First-principles data

Q: What does r2SCAN on HSE06 geometries give for a substitutional O impurity at the As site adjacent to a vacancy on the Ga sublattice (O_As–V_Ga) in cubic gallium(III) arsenide (charge 0, spin 1, about Cs symmetry, nucleus: As with 4 Ga at 2.45 to 2.47 Å, 4.09 Å from the atom with the most spin, mean of 2 alike) (remark: the isotropic part lacks core polarization; in a test radical the isotropic part was over 25% off the all-electron value)?
A: The ⁷⁵As isotropic hyperfine coupling constant a_iso is 9.07 MHz and the ⁷⁵As dipolar hyperfine coupling A_dip (A∥ = A_iso + 2A_dip) is 7.65 MHz.

Q: What does HSE06-D3//r2SCAN+rVV10 give for H2S/GaN(10-10), clean surface (coverage 1.01 per nm², reacted: split into SH (on Ga) and H (on N), 1 S-H bond opened) (remark: not checked against measurements)?
A: The reactive chemisorption energy, gas-phase reference (negative = exothermic) is -2.88 eV.

Q: What does hybrid DFT (HSE06) give for a Fe substitutional (Fe_Si) in diamond cubic silicon (Fd-3m, #227) (q = -1, spin S = 1/2) (remark: rough, as its electronic state depends on the k-points)?
A: The on-site force constant of Fe along the softest direction is 10.3 eV/Å², the on-site force constant of Fe along the intermediate principal axis is 10.3 eV/Å² and the on-site force constant of Fe along the stiffest direction is 12.0 eV/Å².

Task: estimate the CCSD(T)//ωB97X-D3(BJ) result for gaseous IrF2Cl2 (name: dichlorodifluoroiridium) (remark: not checked against measurements; a ground state's spin is unsure).
Answer: adiabatic ionization energy (AIE) 10.68 eV

Task: estimate the harmonic transition-state theory on RPBE//rev-vdW-DF2 result for CH3OH* → CH3O* + H* on Al/Ni-terminated NiAl(110).
Answer: lg(k_fwd/s⁻¹) at 200 °C 7.3, lg(k_fwd/s⁻¹) at 300 °C 8.2, lg(k_fwd/s⁻¹) at 400 °C 8.8, 300 °C reverse rate constant per site at unit coverages, log10(k/s⁻¹) 5.4 and log10 of the reactive sticking coefficient at 300 °C -6.3

Task: estimate the r2SCAN+rVV10 result for the reaction RuCp2 → C10H9Ru* + H* (by C-H scission, on the surface's metal atoms; RuCp2 = bis(cyclopentadienyl)ruthenium) at a full inhibitor layer of aniline (bound by aniline → C6H6N* + ½ H2; 4.5 per nm²) on bare TiN(100) (1.78 nm² cell) (remark: not checked against measurements; from a constrained structure, not a true saddle; its electronic state is in doubt).
Answer: E_TS − E_IS, with the adsorbed state as initial state (IS) 3.85 eV

Task: estimate the LAK on r2SCAN geometries result for an O atom (bonded to 3 In and 1 Ga; 3.26 Å from the defect) at an O vacancy (charge +2; the missing O was bonded to 1 In, 1 Ga and 2 Zn; nearest metals Zn at 2.3 Å, In at 2.7 Å, Zn at 2.7 Å, Ga at 2.9 Å and Ga at 3.3 Å) in amorphous indium gallium zinc oxide with an atomic ratio of In:Ga:Zn = 3:1:2 (remark: such values missed their lab check; a learned potential made the glass).
Answer: ¹⁷O quadrupolar coupling constant C_Q 3.25 MHz

Q: What does HSE06 on r2SCAN geometries give for a Ga atom (bonded to 4 O; 2.70 Å from the defect) at an O vacancy holding two H (charge 0; as two H on metals; the missing O was bonded to 2 Ga and 2 Zn; nearest metals Ga at 1.9 Å, Zn at 2.3 Å, Zn at 2.7 Å, Zn at 3.0 Å and Ga at 3.0 Å) in a-GaZnO (Ga:Zn = 1:1) (remark: such values missed their lab check; a learned potential made the glass)?
A: The quadrupole interaction constant C_Q of the ⁷¹Ga nucleus is 12.2 MHz.

Task: estimate the ωB97M-V with measured sublimation enthalpies and rev-vdW-DF2's formation energy of the solid result for the reaction MoCl4(gas) + 2 Si2H6(gas) ⟶ MoSi2(solid) + 2 SiCl2(gas) + 6 H2(gas) (remark: this method missed its lab check).
Answer: enthalpy of reaction at 298 K -2.97 eV

Task: estimate the hybrid DFT (HSE06) result for a substitutional Ni impurity at the B site (Ni_B) in zinc-blende boron nitride (remark: this method missed its lab check).
Answer: most positive stable charge 1 e and lowest stable charge state -2 e

Q: What does HISS give for interstitial H near the interface of amorphous HfO2 on amorphous InGaZn4O7 (5.8 Å into the amorphous HfO2 from interface 2, bonded to 1 O at charge +1, bonded to 2 Hf at charge -1) (remark: one site in one model; its depth differs with its charge; the same calculation in HSE06 missed its lab check)?
A: The defect effective U parameter centered on charge state 0 is -3.91 eV.

Q: What does HSE06 on r2SCAN+rVV10 geometries give for Ba-substituted polar orthorhombic ZrO2 with Ba on 6.25% of cation sites and 3.12% of the O sites vacant to compensate it ((111) epitaxial film, +2% biaxial strain, alloy modeled by one Zr30Ba2O62 SQS) (remark: not checked against measurements; the polar phase is strongly distorted)?
A: The computed E_g (counting any defect levels) is 5.21 eV.

Task: estimate the rev-vdW-DF2 result for the elementary step OSiO* → SiO* + O* on the Si-terminated (011) surface of PtSi (axes b < a < c) (remark: this method missed its lab check).
Answer: E_a from the adsorbed reactant 1.62 eV

Q: What does DFT (r2SCAN) give for Si on Al's site next to interstitial O in α-Al2O3 (R-3c) (charge +1, atom: O with 1 O at 1.42 Å, 1 Si at 1.65 Å and 1 Al at 2.19 Å, part of the defect)?
A: The ground-state partial charge on oxygen from Bader analysis is -0.83 e and the change in O Bader charge relative to the perfect crystal is 0.84 e.

Task: estimate the LAK on r2SCAN geometries result for As-doped Ge (Fd-3m, 8.1×10²⁰ cm⁻³, 1.85 at.% substitutional As) (neutral dopants arranged periodically, fixed undoped r2SCAN cell, without spin-orbit interaction, E_c evaluated at L) (remark: the same calculation in HSE06 missed its lab check; the sampled k-points may miss some valleys).
Answer: electron effective mass from the plasma frequency 0.193 m0 and unscreened Drude plasma energy 2.41 eV

Q: What does LAK on r2SCAN geometries give for an O atom (neighbours Zn at 1.87 Å (which has 3 O), Ga at 1.88 Å (5 O), Zn at 2.09 Å (4 O), In at 2.36 Å (6 O); 2.41 Å from the defect) at an O vacancy (charge +2; the missing O was bonded to 1 Ga and 3 Zn; nearest metals Zn at 2.2 Å, Zn at 2.4 Å, Ga at 2.7 Å, Zn at 2.9 Å and In at 3.5 Å) in amorphous indium gallium zinc oxide with an atomic ratio of In:Ga:Zn = 1:2:1 (remark: such values missed their lab check; a learned potential made the glass; the sign means little, as η is near 1)?
A: The ¹⁷O quadrupolar coupling constant C_Q is -3.13 MHz and the electric field gradient asymmetry parameter is 0.94.